DFT results

Cr₃CoIr₄ [I4/mmm] by r2SCAN -> B0 247 GPa
Mn₂Ni₉Ir [P4/mmm] by r2SCAN -> DOS at EF with SOC 0.64 per eV per atom, atomization energy per atom with SOC 4.63 eV atom⁻¹
FeOCl [Pmmn] by r2SCAN+U+rVV10 shifted to the HSE06 gap -> photon energy hν at the 1 per micron onset of direct absorption 3.28 eV, theoretical absorption edge offset above Eg 0.35 eV, photon energy hν at the 10 per micron onset of direct absorption 3.46 eV, α_dir(589 nm) 0.00 per μm, ideal PCE at 0.5 μm absorber thickness (direct transitions only) 3.1 %
HfZrNi₄Ga₂ [P6̄m2] by r2SCAN -> E_form -0.61 eV atom⁻¹
Sr₂MgRh₄As₃ [P4̄m2] by r2SCAN -> R at λ = 450 nm 47 %, R at λ = 550 nm 55 %, R at λ = 633 nm 52 %, R at λ = 650 nm 52 %
Zr₂AgAl [Pmmm] by r2SCAN -> width of the hyperbolic frequency range 0.00 eV, average imaginary part of the interband relative permittivity (800–2500 nm) 30
ScNi₃Si₂ [P6/mmm] by r2SCAN -> bare plasma frequency ωpl 4.52 eV, root-mean-square Fermi velocity 4.05 ×10⁵ m/s, ρ0λ product 11.7 ×10⁻¹⁶ Ω m², minimum plasma frequency 3.25 eV, maximum Drude plasma frequency 6.34 eV, resistivity–mean free path product along the best axis 7.23 ×10⁻¹⁶ Ω m²
LaNi6Ge4 [P-6m2] by r2SCAN -> B0 155 GPa
NiRh₄Ir₅ [P4/mmm] by r2SCAN -> ρλ along the worst axis 5.78 ×10⁻¹⁶ Ω m²
U(P2S6)2 [I41/a] by r2SCAN+rVV10 -> electron mass m* in the basal (ab) plane 45 m0
Na₃InCr₂S₆ [C2/m] by r2SCAN -> Cr–S nearest-neighbor distance 2.45 angstrom, In–S nearest-neighbor distance 2.61 angstrom, Na–S nearest-neighbor distance 2.76 angstrom
V₃Al [P4/mmm] by r2SCAN -> cell volume per atom 14.2 Å³ per atom
ZrCu [P21/m] by r2SCAN -> CIELAB lightness 79, redness (a*) 1, colour coordinate b* 12, chroma in the CIE L*a*b* colour space 12
Y2SbTe [R-3m] by r2SCAN+rVV10 -> E_form -1.53 eV atom⁻¹
LiPdGa₂ [Fm3̄m] by r2SCAN -> ε2^inter(0.5 eV) 48, ε2^inter(0.75 eV) 20, ε2^inter(1 eV) 16, ε2^inter(1.25 eV) 13, ε2^inter(1.5 eV) 13, ε2^inter(2 eV) 15
CaRuPdSi₂ [I4̄m2] by r2SCAN -> Ca 3d PDOS at EF (states/eV/Ca atom) 0.24, Ru 4d PDOS at EF (states/eV/Ru atom) 0.48, Pd 4d PDOS at EF (states/eV/Pd atom) 0.11, Si 3p PDOS at EF (states/eV/Si atom) 0.21
Cs₂CdZn₂O₄ [C2/m] by HSE06 -> theoretical min. direct gap 2.87 eV, bandgap calculated with spin–orbit coupling (SOC) 2.80 eV
Nb₃VS₆ [P6₃22] by r2SCAN -> shear modulus G 75.3 GPa, elastic modulus 180 GPa, Poisson ratio 0.19, density 4.87 g/cc, bulk modulus 97.1 GPa, universal anisotropy index A^U 0.06
YSc2 [Cmcm] by r2SCAN -> R at λ = 450 nm 57 %, R at λ = 550 nm 54 %, R at λ = 633 nm 55 %, R at λ = 650 nm 54 %
Nb₂Pd₃Cu [P4/mmm] by r2SCAN -> Pd–Cu nearest-neighbor distance 2.63 angstrom, Nb–Pd nearest-neighbor distance 2.80 angstrom, Pd–Pd nearest-neighbor distance 2.82 angstrom
HoTm₅N₆ [C2/m] by r2SCAN shifted to the HSE06 gap (remark: 4f levels left out) -> theoretical absorption edge offset above Eg 0.54 eV, photon energy hν at the 10 per micron onset of direct absorption 1.61 eV, α_dir(589 nm) 19 per μm, ideal PCE at 0.5 μm absorber thickness (direct transitions only) 17.6 %
As₂Te [P3̄m1] by r2SCAN+rVV10 -> As–As nearest-neighbor distance 2.58 angstrom, As–Te nearest-neighbor distance 2.79 angstrom
La₂Au₆Si₃ [P6̄2m] by r2SCAN (remark: metallic, and in good metals electrons carry most of the heat) -> electronic thermal conductivity at 300 K from the Wiedemann–Franz law (PBEsol+SOC) 12 W m-1 K-1, B/G 3.53, speed of longitudinal sound waves 3.57 km/s, transverse wave speed cT 1.62 km/s, vm 1.83 km/s, Debye temperature 198 K, amorphous limit of the lattice thermal conductivity 0.51 W m-1 K-1
KAcTeSe [R3m] by r2SCAN+rVV10 -> potassium 3p occupation number per atom 6.0, occupied K 3p band center relative to the valence band maximum -13.17 eV, actinium 6d occupation number per atom 1.8, actinium 5f occupation number per atom 0.4, occupied Ac 5f band center relative to the valence band maximum -1.77 eV, tellurium 5s occupation number per atom 1.7
BaCu₂Sb₂ [I4/mmm], Sb-121 Moessbauer spectrometry by r2SCAN -> average isomer shift relative to InSb 0.38 mm/s
ZrTi₂Pd₃ [P4/mmm] by r2SCAN -> cell volume per atom 16.3 Å³ per atom
HfTaAlC [P-6m2] by r2SCAN -> Hf 5d PDOS at EF (states/eV/Hf atom) 0.63, Ta 5d PDOS at EF (states/eV/Ta atom) 0.39, Al 3p PDOS at EF (states/eV/Al atom) 0.15, C 2p PDOS at EF (states/eV/C atom) 0.050
Cs₃SbO₃ [P2₁3] by HSE06 -> theoretical energy gap 4.25 eV
Fe2InCl8 [Cm] by r2SCAN+U+rVV10 -> theoretical min. direct gap 0.93 eV
Pd₉Ag₂Au [P4/mmm] by r2SCAN -> magnetic moment 0.10 μB per atom
Ni₃FeSe₄ [P4̄3m] by r2SCAN -> d ln M/d ln V 0.73, bulk modulus 44.8 GPa
PdBrF [R3̄m] by r2SCAN+SOC -> magnitude of the valence-band spin splitting 0.00 meV, valence-band spin-splitting strength αv 0.00 eV Å, spin splitting of the conduction band 0.00 meV, spin-splitting parameter α of the conduction band 0.00 eV Å